Calculated properties

α-quartz germanium(IV) oxide, V$_{\mathrm{Ge}}$-F$_{\mathrm{O}}$ pair, charge 0, spin 1/2, about C1 symmetry by HSE06 → spin population summed over all F atoms 0.00 electrons, spin population summed over all Ge atoms -0.01 electrons, spin population summed over all O atoms 1.01 electrons
monoclinic HfO2 in P21/c, F on O's site next to Ti on Hf's site, charge 0, spin 1/2, on the O site with 3 Hf at a mean 2.08 Å, about C1 symmetry by r²SCAN on HSE06 geometries → spin population summed over all F atoms 0.02 electrons, spin population summed over all Hf atoms 0.02 electrons, spin population summed over all O atoms 0.06 electrons, spin population summed over all Ti atoms 0.90 electrons
GaN (gallium mononitride), Mn$_{\mathrm{Ga}}$-F$_{\mathrm{N}}$ pair, charge -1, spin 5/2, about C1 symmetry by PBEsol on HSE06 geometries → spin population summed over all F atoms 0.07 electrons, spin population summed over all Ga atoms 0.20 electrons, spin population summed over all Mn atoms 4.33 electrons, spin population summed over all N atoms 0.40 electrons
bixbyite In2O3 in Ia-3, Zn on In's site next to interstitial F, charge -1, spin 1/2, on the In site with 6 O at a mean 2.18 Å, about C1 symmetry by DD-PBE0 on HSE06 geometries → spin population summed over all F atoms 0.05 electrons, spin population summed over all In atoms -0.01 electrons, spin population summed over all O atoms 0.96 electrons, spin population summed over all Zn atoms 0.00 electrons